DFT results

- tetragonal TiTaCo2 (space group P4/mmm): EAM (force field) lowest optical phonon at the zone centre (negative if imaginary) 138.7 cm⁻¹
- orthorhombic Au6Ag5Ge (space group Immm): DFT-PBEsol lowest optical phonon at the zone centre (negative if imaginary) 44.77 cm⁻¹
- tetragonal FeNiCu2 (space group P4mm): PET-OMat-S (machine-learned potential) lowest optical phonon at the zone centre (negative if imaginary) 132.3 cm⁻¹
- monoclinic CsAgBiCl6 (space group C2): SevenNet-0 (machine-learned potential) lowest optical phonon at the zone centre (negative if imaginary) 27.78 cm⁻¹
- hexagonal lutetium scandium oxide (space group P63/mmc): SevenNet-l3i5+D3(BJ) (machine-learned potential) lowest optical phonon at the zone centre (negative if imaginary) 60.88 cm⁻¹
- monoclinic TlHfSe2Cl (space group P21/m): PET-MAD-S 1.6 (machine-learned potential) lowest optical phonon at the zone centre (negative if imaginary) 25.67 cm⁻¹
- monoclinic Ta2NiSi2 (space group C2/m): MACE-MPA-0 (machine-learned potential) lowest optical phonon at the zone centre (negative if imaginary) 92.51 cm⁻¹
- orthorhombic Zr2PdSi2 (space group Immm): SevenNet-0 (machine-learned potential) lowest optical phonon at the zone centre (negative if imaginary) 97.56 cm⁻¹
- tetragonal Zr4CoAg (space group P4/mcc): EAM (force field) lowest optical phonon at the zone centre (negative if imaginary) 71.36 cm⁻¹
- rhombohedral V6Fe7 (space group R-3m): SevenNet-0 (machine-learned potential) lowest optical phonon at the zone centre (negative if imaginary) 78.82 cm⁻¹
- Zr2RhNi6 (space group C2/m): SevenNet-l3i5 (machine-learned potential) lowest optical phonon at the zone centre (negative if imaginary) 55.09 cm⁻¹
- tetragonal Sc3CoIn2 (space group P4/mmm): MACE-MPA-0 (machine-learned potential) lowest optical phonon at the zone centre (negative if imaginary) 64.90 cm⁻¹
- tetragonal Sc5PdGa4 (space group P4/mmm): PET-OMAD-S (machine-learned potential) lowest optical phonon at the zone centre (negative if imaginary) 66.45 cm⁻¹
- tetragonal YSc4 (space group I4/m): DFT-PBEsol lowest optical phonon at the zone centre (negative if imaginary) 111.7 cm⁻¹
- Tl3OAt (space group P63/mmc): PET-MAD-S 1.6 (machine-learned potential) lowest optical phonon at the zone centre (negative if imaginary) 22.64 cm⁻¹
- tetragonal Zr4Ag3 (space group I4/mmm): PET-MAD-S 1.6 (machine-learned potential) lowest optical phonon at the zone centre (negative if imaginary) 75.23 cm⁻¹
- tetragonal LaZnNiGe2 (space group I-4m2): DFT-PBEsol lowest optical phonon at the zone centre (negative if imaginary) 43.48 cm⁻¹
- Ag2RuBr6 (space group R-3): rVV10 lowest optical phonon at the zone centre (negative if imaginary) 30.22 cm⁻¹
- tetragonal NaPdTl2F6 (space group I4/mmm): DFT-PBEsol lowest optical phonon at the zone centre (negative if imaginary) -34.35 cm⁻¹
- trigonal BaLa2Co (space group P-3m1): DFT-PBEsol lowest optical phonon at the zone centre (negative if imaginary) 32.68 cm⁻¹
- monoclinic InPS2Se2 (space group C2): PET-MAD-S 1.6 (machine-learned potential) lowest optical phonon at the zone centre (negative if imaginary) 51.84 cm⁻¹
- orthorhombic Cd4HgS3Se2 (space group Imm2): PET-MAD-S 1.6 (machine-learned potential) lowest optical phonon at the zone centre (negative if imaginary) 23.37 cm⁻¹
- tetragonal W2RuPt (space group I4/mmm): DFT-PBEsol lowest optical phonon at the zone centre (negative if imaginary) 129.3 cm⁻¹
- orthorhombic MgLa3Pt2AuIn2 (space group Amm2): DFT-PBEsol lowest optical phonon at the zone centre (negative if imaginary) 61.44 cm⁻¹